We ran r2SCAN+rVV10 on Ga4AlAs5 in R3m and found that its CBM effective mass is 0.06 m0.

When C15 TaV2 (+1.6% (111) biaxial strain, out-of-plane dimension fixed) is calculated with PBEsol (remark: without LO-TO splitting), the highest-frequency Γ mode without LO–TO splitting is 350 cm^-1.

When ZrIrCoAl in F-43m is calculated with HSE12s (remark: without LO-TO splitting), the highest-frequency Γ mode without LO–TO splitting is 278 cm^-1.

We ran LAK on HfZrRh2P2 in R3m and found that its E_f is -1.06 eV/atom.

When CdHgZn2S4 in Cm (+0.75% [010] uniaxial strain) is calculated with sX-LDA, the calculated E_gap is 1.74 eV.

When Nb3Al5 in Pmmm is calculated with MACE-MPA-0 (machine-learned potential), the lowest zone-centre optic mode frequency (negative when imaginary) is 131.8 cm^-1.

When Na2Li2CaP2 in R-3m (in the Na2Li2SrP2 lattice) is calculated with PBEsol, the calculated E_gap is 0.99 eV.

When NaLiSn2F6 in R3 is calculated with r²SCAN (remark: doubtful), the harmonic average of the effective mass of holes over crystal directions is 2.647 m0, the GH is 9.15 GPa, the Young's modulus (Voigt–Reuss–Hill average) is 24.23 GPa, the C11 is 43.69 GPa and the C12 is 25.14 GPa.

When Ge2Si in P-3m1 (+0.75% equibiaxial strain in (0001)) is calculated with r²SCAN, the strain-induced change in total energy is 1.344 meV/atom and the average of the two in-plane principal stresses (tension taken as positive) is 1.508 GPa.

We ran PBEsol on YCuS2 in P3m1 and found that its Debye temperature (elastic) is 352.5 K.

We ran LDA on NiPtPb2 in P-3m1 and found that its atomic volume is 19.6 Å3/atom.

When Mg2ZnCdSe4 in Cm (+3% (010) biaxial strain, out-of-plane dimension fixed) is calculated with r²SCAN, the lowest zone-centre optic mode frequency (negative when imaginary) is 49.23 cm^-1, the mean electronic dielectric constant ε∞ is 5.241 and the long-wavelength index of refraction (isotropic average) is 2.289.

When In4BAs4Sb in R3m is calculated with OFR2, the calculated E_gap is 0.00 eV.

When RbNaMg2As2 in P4mm is calculated with SG4 (remark: without LO-TO splitting), the highest-frequency Γ mode without LO–TO splitting is 300 cm^-1.

We ran PBEsol on Sc2MoC2 in C2/c and found that its bulk modulus K is 153 GPa.

We ran vdW-DF-cx on InGa2B2P5 in R3m (remark: doubtful: it includes the strain energy of another functional's geometry) and found that its E_f is -0.06 eV/atom.